Simulation summary

## 2D heterostructure WTeS/platinum disulfide
HSE06 with r²SCAN's spin-orbit shift results
theoretical band gap E_g of PtS₂: 2.621 eV
theoretical band gap E_g of WTeS: 1.649 eV

## 2D heterostructure palladium disulfide/MoSTe
HSE06 with r²SCAN's spin-orbit shift results
theoretical band gap E_g of MoSTe: 1.490 eV
theoretical band gap E_g of PdS₂: 2.214 eV

## 2D heterostructure tungsten diselenide/MoSSe
HSE06 with r²SCAN's spin-orbit shift results
theoretical band gap E_g of MoSSe: 1.938 eV
theoretical band gap E_g of WSe₂: 1.720 eV

## 2D heterostructure palladium disulfide/PtTeS
HSE06 with r²SCAN's spin-orbit shift results
theoretical band gap E_g of PtTeS: 1.230 eV
theoretical band gap E_g of PdS₂: 2.214 eV

## 2D heterostructure gallium selenide/gallium germanium telluride
HSE06 with r²SCAN's spin-orbit shift results
theoretical band gap E_g of GaGeTe: 1.585 eV
theoretical band gap E_g of GaSe: 2.983 eV

## 2D heterostructure germanium monosulfide/bismuth oxyiodide
HSE06 with r²SCAN's spin-orbit shift results
theoretical band gap E_g of BiOI: 2.015 eV
theoretical band gap E_g of GeS: 2.380 eV

## PtSe2 on SnS
HSE06 with r²SCAN's spin-orbit shift results
theoretical band gap E_g of SnS: 2.126 eV
theoretical band gap E_g of PtSe₂: 1.741 eV

## 2D heterostructure Mo₀.₇₅W₀.₂₅Se₂/hafnium diselenide
HSE06 with r²SCAN's spin-orbit shift results
theoretical band gap E_g of HfSe₂: 1.132 eV
theoretical band gap E_g of Mo₀.₇₅W₀.₂₅Se₂: 1.776 eV